DFT results

When a F_i center in orthorhombic antimony sulfide is calculated with r2SCAN+rVV10 (remark: the guest may have taken a host atom's site), the d_min(F–Sb), q = +5 is 1.99 Å and the d_min(F–Sb), q = +3 is 2.01 Å.